We ran r2SCAN on HSE06 geometries on an interstitial Ta atom (Taᵢ) in Si-I (charge +2, spin 3/2, about Td symmetry, nucleus: Si with 4 Si at 2.34 to 2.44 Å and 1 Ta at 2.49 Å, 2.49 Å from the atom with the most spin, mean of 4 alike) (remark: sensitive to the k-mesh) and found that its net spin on the atom (in its Voronoi cell) is 0.067 electrons.